Simulation summary

We ran r2SCAN+rVV10 on a Hf atom (in C6H15HfN2; bonded to 2 N and C, and to 2 O of the surface) of the adsorbed product of the step O-Hf(NEtMe)3* → O-Hf(NEtMe)(NMeCHMe)* + HNEtMe (earlier: Hf(NEtMe)4 binds at O-H and loses NEtMe as HNEtMe) on low-cristobalite SiO2 (101) facet terminated by single silanols at 4.9/nm² (adsorption density 0.61 nm⁻²) (remark: the product may have lower forms) and found that its length of the shortest hafnium–nitrogen bond is 1.94 Å, its distance from Hf to its farthest bonded N neighbor is 2.12 Å, its Hf-C bond distance is 2.19 Å, its minimum adsorbate–substrate bond length d(Hf–O) is 2.00 Å, its length of the longest bond from hafnium to surface oxygen is 2.26 Å and its vertical distance above the highest heavy atom of the adsorbate-free surface is 1.1 Å.
When a Hf atom (in C6H18HfN3; bonded to 3 N, and to 3 O of the surface) of the adsorbed product of the step O-H* + Hf(NMe2)4 → O-Hf(NMe2)3* + HNMe2 on 4H-SiC(0001), with one OH on each top Si atom (coverage 1.02 per nm²) is calculated with r2SCAN+rVV10 (remark: an idealized termination; the product may have lower forms), the length of the shortest hafnium–nitrogen bond is 2.07 Å, the distance from Hf to its farthest bonded N neighbor is 2.13 Å, the minimum adsorbate–substrate bond length d(Hf–O) is 2.04 Å, the length of the longest bond from hafnium to surface oxygen is 2.41 Å and the vertical distance above the highest heavy atom of the adsorbate-free surface is 1.5 Å.
When a Hf atom (in C6H18HfN3; bonded to 3 N, and to 2 O of the surface) of the adsorbed product of the step O-H* + Hf(NMe2)4 → O-Hf(NMe2)3* + HNMe2 on hydroxylated (-111) face of monoclinic-phase ZrO2 bearing 4.5 bridging OH groups per square nanometer (adsorption density 0.75 nm⁻²) is calculated with r2SCAN+rVV10 (remark: the product may have lower forms), the length of the shortest hafnium–nitrogen bond is 2.07 Å, the distance from Hf to its farthest bonded N neighbor is 2.18 Å, the minimum adsorbate–substrate bond length d(Hf–O) is 1.90 Å, the length of the longest bond from hafnium to surface oxygen is 2.18 Å and the vertical distance above the highest heavy atom of the adsorbate-free surface is 1.2 Å.
We ran r2SCAN+rVV10 on a Hf atom (bonded to 3 N and 5 C) of intact adsorbed HfCp(NMe2)3 on adsorbate-free (111) surface of CoSi2 with Si/Co/Si as its top three atomic layers (adsorption density 0.91 nm⁻²) and found that its length of the shortest hafnium–nitrogen bond is 2.31 Å, its distance from Hf to its farthest bonded N neighbor is 2.33 Å, its length of the shortest hafnium–carbon bond is 2.63 Å, its distance from Hf to its farthest bonded C neighbor is 2.71 Å and its vertical distance above the highest heavy atom of the adsorbate-free surface is 2.2 Å.
We ran r2SCAN+rVV10 on a Hf atom (in BCl2H5HfN3; bonded to 3 N, and to 4 N of the surface) of the adsorbed product of the step Hf-N-H* + BCl3 → Hf-N-BCl2* + HCl (earlier: HfCl4 binds at N-H and loses Cl as HCl, then NH3 replaces the grafted group's Cl with NH2, releasing HCl (three times)) on β-Si3N4(0001) (6.0 NH2/nm², 6.0 NH/nm²) (adsorption density 0.67 nm⁻²) (remark: the product may have lower forms) and found that its length of the shortest hafnium–nitrogen bond is 2.02 Å, its distance from Hf to its farthest bonded N neighbor is 2.35 Å, its minimum adsorbate–substrate bond length d(Hf–N) is 2.16 Å, its length of the longest bond from hafnium to surface nitrogen is 2.61 Å and its vertical distance above the highest heavy atom of the adsorbate-free surface is 0.6 Å.